Simulation summary

With r²SCAN, we obtain for trigonal As3 O8 Tl1 (P-3, No. 147) a calculated direct gap E$_{g}$,dir with spin-orbit coupling included of 3.61 eV.
With r²SCAN+rVV10, we obtain for trigonal Bi1 Br6 Cd1 In1 (P-31c, No. 163) a calculated direct gap E$_{g}$,dir with spin-orbit coupling included of 1.65 eV.
With r²SCAN+rVV10, we obtain for orthorhombic Cu1 La1 Se2 Sn1 Te1 (Cmcm, No. 63) a calculated direct gap E$_{g}$,dir with spin-orbit coupling included of 1.27 eV.
Calculations on trigonal Bi1 In1 O8 V2 (P-3m1, No. 164) with r²SCAN yield a calculated direct gap E$_{g}$,dir with spin-orbit coupling included of 2.85 eV.